Q: What does r²SCAN+rVV10 give for HfZr₂GeO₈ (Amm2, No. 38) (remark: doubtful)?
A: The hole mass (harmonic mean over directions) is 1.703 m_e.

Task: estimate the PBEsol result for LiAlO2 (R-3m) (remark: without LO-TO splitting).
Answer: highest zone-center phonon frequency 842 cm-1

Q: What does PBEsol give for IrAuAg₂ (Pmm2, No. 25) (remark: doubtful)?
A: The mean Fermi velocity is 4.170 10⁵ m/s.

Q: What does GW (G₀W₀@PBEsol) give for GeSi₃ (P4̄m2, No. 115) (+3% biaxial strain in the (100) plane, other dimensions held)?
A: The calculated smallest direct gap is 0.950 eV.

Task: estimate the SCAN result for Hf₂IrAgSn₂ (R3m, No. 160) (+1.6% uniaxial strain along [1-100]) (remark: doubtful).
Answer: mean electron effective mass 0.44 m_e

Task: estimate the SevenNet-l3i5 (machine-learned potential) result for Sn₂SSe (R3̄m, No. 166).
Answer: formation energy -0.42 eV/atom

Q: What does SevenNet-l3i5+D3(BJ) (machine-learned potential) give for TiSn2S3Se3 (P3m1) (-1.6% uniaxial strain along [1-100])?
A: The volume is 22.5 Å³/atom.

Q: What does LDA give for zinc telluride?
A: The shear modulus (Hill average) is 26.33 GPa, the Young's modulus (Hill average) is 68.18 GPa, the elastic constant C11 is 78.19 GPa, the elastic constant C12 is 43.87 GPa and the elastic constant C44 is 35.09 GPa.
In experiments on it, the shear modulus is 23 GPa (polycrystal, 298 K), the Young's modulus is 61.1 GPa, the C11 is 71.3 GPa (cubic), the C12 is 40.7 GPa (300 K) and the C44 is 31.1 GPa (cubic, single crystal, 298 K).